ordered ZnS0.5Se0.5 [P3m1] was studied in DFT-PBEsol, where its Debye temperature ΘD from the average sound velocity equals 305.0 K.
Within DFT-r2SCAN, SrGeSb2O8 [C2/m] is found to have a Debye temperature ΘD from the average sound velocity of 357.7 K.
GaAgClBr3 [P1] was studied in DFT-r2SCAN, where its Debye temperature ΘD from the average sound velocity equals 98.64 K.
Al3PO7 [R3m] was studied in DFT-r2SCAN, where its Debye temperature ΘD from the average sound velocity equals 827.9 K.